Computed values

| Compound | Symmetry | System | Functional | Remark | Result |
|---|---|---|---|---|---|
| alpha-aluminium oxide | No. 167 | N_{O}–Zr_{Al} center, charge -1, C1 symmetry, atom: the defect's N, with 3 Al and 1 Zr as neighbours | r2SCAN | - | highest local vibrational mode (LVM) frequency with only this atom allowed to move 831 cm⁻¹; single-atom vibrational frequency along the axis of intermediate stiffness with all other atoms frozen 726 cm⁻¹; lowest vibrational wavenumber from the single-atom partial Hessian (all other atoms frozen) 545 cm⁻¹ |
| carbon (C) | No. 227 | O_{C} defect, charge -1, Cs but nearly C2v symmetry, atom: the defect's O, with 2 C as neighbours | RPBE at r2SCAN's lattice | - | highest local vibrational mode (LVM) frequency with only this atom allowed to move 801 cm⁻¹ |
| alpha-gallium(III) nitride | - | Cd_{Ga}–S_{N} center, charge 0, Cs symmetry, atom: the defect's S, with 3 Ga and 1 Cd as neighbours | r2SCAN | - | highest local vibrational mode (LVM) frequency with only this atom allowed to move 396 cm⁻¹; single-atom vibrational frequency along the axis of intermediate stiffness with all other atoms frozen 394 cm⁻¹; lowest vibrational wavenumber from the single-atom partial Hessian (all other atoms frozen) 350 cm⁻¹ |
| baddeleyite (zirconium oxide) | - | F_{O}–Si_{Zr} center, charge +1, at a 3-fold site of O, C1 symmetry, atom: the defect's Si, with 5 O as neighbours | PBEsol at r2SCAN's lattice | - | highest local vibrational mode (LVM) frequency with only this atom allowed to move 513 cm⁻¹ |
| monoclinic gallia | - | Zr_{Ga}–H_{i} center, charge 0, at a 6-fold site of Ga, Cs symmetry, atom: the defect's H, with 2 Ga, 1 Zr and 4 O as neighbours | r2SCAN | - | highest local vibrational mode (LVM) frequency with only this atom allowed to move 1484 cm⁻¹; single-atom vibrational frequency along the axis of intermediate stiffness with all other atoms frozen 1268 cm⁻¹; lowest vibrational wavenumber from the single-atom partial Hessian (all other atoms frozen) 1137 cm⁻¹ |
| wurtzite AlN | P63mc | C on N's site next to a vacancy of N, charge 0, Cs symmetry, atom: the defect's C, with 4 Al as neighbours | HSE06 at r2SCAN's lattice | - | highest local vibrational mode (LVM) frequency with only this atom allowed to move 808 cm⁻¹ |
| cubic zinc(II) sulfide | - | P_{S} defect, charge +3, C1 symmetry, atom: the defect's P, with 2 S and 2 Zn as neighbours | r2SCAN | the defect has a further local mode, which wasn't calculated; the cell may be too small | highest local vibrational mode (LVM) frequency with only this atom allowed to move 363 cm⁻¹; single-atom vibrational frequency along the axis of intermediate stiffness with all other atoms frozen 327 cm⁻¹; lowest vibrational wavenumber from the single-atom partial Hessian (all other atoms frozen) 287 cm⁻¹ |
| 4H-carborundum | - | As_{Si}–Cl_{C} center, 4H polytype, charge 0, Cs symmetry, atom: the defect's Cl, with 3 Si as neighbours | RPBE at r2SCAN's lattice | - | highest local vibrational mode (LVM) frequency with only this atom allowed to move 285 cm⁻¹ |